First-principles data

| Compound | Symmetry | Case | Method | Remark | Result |
|---|---|---|---|---|---|
| HfZrO4 | Pc | Mg on Hf's site next to W on Hf's site, polar orthorhombic phase, Hf and Zr in alternate (001) planes, charge 0, atom: W with 7 O at 1.79 to 2.22 Å, part of the defect | HSE06 ΔSCF on r2SCAN geometries | such values missed their lab check, which had only other elements | W 4f core-level shift with respect to W_Hf in the +2 charge state -0.41 eV |
| bixbyite In2O3 | Ia-3 | W on In's site next to Zn on In's site, charge +2, on the In site with 6 O at 2.13 to 2.23 Å, atom: W with 6 O at 1.83 to 2.14 Å, part of the defect | r2SCAN ΔSCF | such values missed their lab check, which had only other elements | W 4f core-level shift with respect to W_In in the +3 charge state -0.52 eV; initial-state W 4f binding-energy shift with respect to the W_In defect with charge +3 -0.55 eV; final-state component of the W 4f CLS (vs. W_In with q = +3) 0.03 eV |
| 1L WSe₂ covered by amorphous HfO₂ | - | W atom (bonded to 1 H at 1.69 Å and 5 Se at 2.51 to 2.54 Å; bonded to the added H; 3.1 Å into the monolayer WSe2 from the other interface) at a Se vacancy with added 2 H (charge 0; 2.0 Å into the monolayer WSe2 from the interface) in a stack | PBEsol ΔSCF on HSE06+D3(BJ) geometries | atoms' shifts narrowly missed their lab check; one small model of the interface | W 4f core-level shift relative to the same atom in the defect-free structure -0.38 eV; initial-state contribution to the W 4f core-level shift relative to the same atom without the defect -0.43 eV; final-state (screening) contribution to the W 4f binding energy shift relative to the same atom in the defect-free structure 0.05 eV |